Simulation summary

reaction Cu(dmap)2* → Cu(CH3N(CH3)CH2CH(CH2)O)(dmap)* + H* on Al-terminated θ-CuAl2(001) precovered with 1.6 dmap per nm², 1.83 nm² cell, dmap: 1-dimethylamino-2-propoxide / harmonic transition-state theory on r2SCAN+rVV10//rev-vdW-DF2 (remark: the same calculation in rev-vdW-DF2 missed its lab check on clean surfaces' barriers; the layer rearranges into a higher form than its reference, and a lower one may exist; the surface itself rearranges; may be too fast, as any rise to the separated fragments isn't counted) / log10 of the rate constant of the forward reaction in s⁻¹ at 200 °C -5.2 / log10 of the rate constant of the forward reaction in s⁻¹ at 300 °C -2.0 / log10 of the rate constant of the forward reaction in s⁻¹ at 400 °C 0.2
solid Cr(C10H9)2 (C10H9 has SMILES Cc1cc2cccc[c-]2c1), molecular crystal, space group P21/c, 2 formula units per primitive cell / rev-vdW-DF2 (remark: this method missed its lab check on differences between like compounds; probably too high, as the crystal has no thermal expansion or disorder) / ΔS_subl (T = 298 K, P = 1 bar) 226 J/(mol K)
plasma-free ALD of TiSi2 on Si/Ti-terminated C54-phase TiSi2(131), with axes a < b < c, using Ti(CH3CH(CH3)O)4 followed by SiH3CH3, doses: 10 Pa for 2 s then 100 Pa for 10 s, with 5 s purges / a mean-field microkinetic model on rev-vdW-DF2 (worse than guessing on published processes) (remark: this model missed its lab check; growth from the precursor alone may be false; the model has no sink for the precursor's carbon, so any that stays limits growth; saturation is unsure, as dense layers rebuild the surface; no growth of TiSi2, with solid C favoured; that may be false, as this functional puts deposition too far uphill) / net Si gain per ALD cycle at a substrate temperature of 100 °C 0.00 atoms/nm² / net Ti gain per ALD cycle at a substrate temperature of 100 °C 0.00 atoms/nm²
amorphous multicomponent oxide with In, Ga and Zn cations in a mole ratio of 1:1:2, In atom (bonded to 6 O; 3.65 Å from the defect) at an O vacancy holding one H (charge -1; as H on metal; the missing O was bonded to 1 In, 1 Ga and 2 Zn; nearest metals In at 1.7 Å, Zn at 2.1 Å, Zn at 2.2 Å, Ga at 2.6 Å and Ga at 3.5 Å) / HSE06 on r2SCAN geometries (remark: such values missed their lab check, which had only other elements; a learned potential made the glass; metals trap two of the electrons, and in HSE06 such forms are almost never as stable as charge +1) / ¹¹⁵In nuclear quadrupole coupling constant (C_Q) 187 MHz
Ni(111) (clean surface), ordered monolayer of the phosphonic acid C7H9O3P (R-PO(OH)2 → RPO3H* + ½ H2, R = benzyl), areal density 3.85 nm⁻², 2-molecule supercell / r2SCAN+rVV10 on rev-vdW-DF2 geometries (remark: not checked against measurements; uncertain by about 0.2 μB) / change in slab spin moment due to the molecular overlayer (ferromagnetic state) 0.1 μB per molecule
OH-terminated α-cristobalite SiO2(101) with 4.9 OH nm⁻² as single silanols, reaction O-H* + Ge2H6 → O-GeH3* + GeH4 (first ligand exchange; GeH3 = germyl), periodic cell with a 1.63 nm² cross section / r2SCAN+rVV10 / TS bond length of the new H-Ge bond 2.24 Å / TS bond length of the new Ge-O bond 2.06 Å / TS bond length of the scissile O-H bond 1.01 Å / Ge-Ge distance at the transition state (a bond that the reaction breaks) 2.94 Å
sapphire (alumina), oxygen-lanthanum pair (O_i–La_Al), charge +1, spin 1/2, about C1 symmetry, nucleus: O with 3 Al at 1.84 to 1.95 Å and 1 La at 2.52 Å, 3.34 Å from the atom with the most spin / PBEsol on HSE06 geometries / isotropic ¹⁷O hyperfine constant A_iso -13.8 MHz / A_dip(¹⁷O) (A∥ = A_iso + 2A_dip) -13.2 MHz / oxygen-17 quadrupole coupling constant (QCC) 2.13 MHz / spin density integrated over the atom's Voronoi cell 0.082 electrons
reaction Sc(N(CH3)2)3* → Sc(N(CH3)2)2* + N(CH3)2* on Al/Sc-terminated Al3Sc(111) precovered with 5.4 C2H5 per nm², simulation cell of 2.03 nm² in the surface plane / RPBE//rev-vdW-DF2 (remark: the layer rearranges into a higher form than its reference, and a lower one may exist) / apparent activation energy relative to the gas-phase reactant 3.16 eV
amorphous multicomponent oxide with In, Ga and Zn cations in a mole ratio of 1:4:1, Zn atom (bonded to 4 O at 1.88 to 2.10 Å), melt-quench model no. 3, without defects / DFT (r2SCAN) (remark: such values missed their lab check; a learned potential made the glass) / ⁶⁷Zn quadrupolar coupling constant C_Q 23.5 MHz / ηQ 0.74
monoclinic hafnium oxide [P2_1/c, No. 14], copper-carbon pair (Cu_i–C_O), charge 0, spin 1/2, on the O site with 4 Hf at a mean 2.20 Å, about C1 symmetry, nucleus: Hf with 6 O at 2.04 to 2.25 Å and 1 C at 2.33 Å, 2.33 Å from the atom with the most spin / PBEsol on HSE06 geometries (remark: hardly checked against measurements for such a metal; the isotropic part lacks core polarization) / isotropic component of the ¹⁷⁷Hf hyperfine tensor 73.9 MHz / axial part (A∥ − A_iso)/2 of the ¹⁷⁷Hf hyperfine tensor 12.5 MHz
amorphous Zn2SiO4, reaction Si-O + HCl → Si-Cl + H-O of one molecule with one Si-O bond, at one 1.61 Å bond picked as typical, with the attacked Si bonded to 4 O, and the leaving O to 1 Si and 2 Zn at angles of 108° and 143° to the bond / r2SCAN+rVV10 (remark: this method missed its lab check on reaction energies; a learned potential made the glass; other bonds change too; the search is unsure in glasses with a metal; the molecule falls apart with no barrier; the attacked bond doesn't fully break; includes a lasting rearrangement of the glass) / free energy change of the reaction at 25 °C with every gaseous species at 1 bar 1.49 eV / free energy change of the reaction at 400 °C with every gaseous species at 1 bar 2.08 eV / free energy change of the reaction at 900 °C with every gaseous species at 1 bar 2.83 eV
diamond-cubic germanium [Fd-3m, No. 227], bismuth-aluminum pair (BiGe–AlGe), C_3v configuration in the 0 charge state, lattice constants fixed at measured values / DFT (r2SCAN) / mean bond length d_Al–Ge from the defect Al to its 3 nearest Ge atoms (64-atom host supercell, 1×1×1 k-mesh) 2.412 Å / net spin magnetic moment 0 μB
the reaction CHCHCCHCH* + O* → CHCHCCHC* + OH* on Ir(100) / harmonic transition-state theory on r2SCAN+rVV10//rev-vdW-DF2 (remark: the same calculation in rev-vdW-DF2 missed its lab check on barriers) / log₁₀(k_−1/s⁻¹), reverse step, per site with θ = 1 for each reacting adsorbate, T = 300 °C 10.9
(Si, Ti)-codoped t-HfO2 (P42/nmc) with dopants on 6.25% and 6.25% of cation sites, respectively, fully relaxed, single Hf28Si2Ti2O64 SQS / HSE06 on r2SCAN+rVV10 geometries (remark: the same calculation in r2SCAN+rVV10 missed its lab check; the polar phase is strongly distorted; the tetragonal cell is distorted, and is tetragonal only on average) / energy relative to the polar orthorhombic Pca2_1 phase -19.3 meV per formula unit
indium arsenide [F-43m, No. 216], shear plane (111), shear direction [11-2], constant isotropic confining pressure 4 GPa, all other stresses relaxed, stress and strain zeroed after pressurization / DFT (PBEsol) / Cauchy shear stress τ under 1.4% shear deformation 0.27 GPa / Cauchy shear stress τ under 3.5% shear deformation 0.64 GPa / Cauchy shear stress τ under 7% shear deformation 1.21 GPa / Cauchy shear stress τ under 10.5% shear deformation 1.64 GPa / Cauchy shear stress τ under 14% shear deformation 1.98 GPa / Cauchy shear stress τ under 17.5% shear deformation 2.24 GPa
gaseous SiCpMe3, name: (cyclopentadienyl)trimethylsilane / binary-encounter-Bethe (BEB) theory on G0W0 levels//ωB97X-D3(BJ) (remark: this method missed its lab check) / maximum total EI cross section 25.7 Å²